Simulation summary

Calculations on α-Zr2N2S (+2% (0001) biaxial strain) with DFT (PBEsol) yield a strain perpendicular to the (0001) plane of -1.552 %. With DFT (PBEsol), we obtain for rhombohedral magnesium germanium nitride in R-3m, No. 166 (+1.5% (0001) biaxial strain) a strain perpendicular to the (0001) plane of -0.374 %. Calculations on rhombohedral GaBP2 in R3m, No. 160 (+1% (0001) biaxial strain) with PBE+D3(BJ) yield a strain perpendicular to the (0001) plane of -0.328 %. With DFT (PBEsol), we obtain for trigonal GaBNP in P3m1, No. 156 (+3.6% (0001) biaxial strain) a strain perpendicular to the (0001) plane of -0.770 %. Calculations on trigonal Al2GaP2As in P3m1, No. 156 (+1% (0001) biaxial strain) with DFT (PBEsol) yield a strain perpendicular to the (0001) plane of -0.511 %. With DFT (PBEsol), we obtain for hexagonal zinc monosulfide (-2% (0001) biaxial strain) a strain perpendicular to the (0001) plane of 1.361 %. With DFT (PBEsol), we obtain for wurtzite CdS in P63mc (+0.5% biaxial strain in the (0001) plane) a strain perpendicular to the (0001) plane of -0.475 %. Calculations on delafossite silver indium oxide in R-3m, No. 166 (+3% (0001) biaxial strain) with DFT (PBEsol) yield a strain perpendicular to the (0001) plane of -1.680 %. Calculations on rhombohedral carbon in R-3m, No. 166 (+1.2% (0001) biaxial strain) with rev-vdW-DF2 yield a strain perpendicular to the (0001) plane of 0.338 %. With DFT (PBEsol), we obtain for GeSiC2 in R3m (+3% biaxial strain in the (0001) plane) a strain perpendicular to the (0001) plane of -0.507 %. With DFT (PBEsol), we obtain for trigonal AlYN2 in P3m1, No. 156 (-1% (0001) biaxial strain) a strain perpendicular to the (0001) plane of 1.070 %. With DFT (PBEsol), we obtain for trigonal AlInP2 in P3m1, No. 156 (-3% (0001) biaxial strain) a strain perpendicular to the (0001) plane of 1.680 %.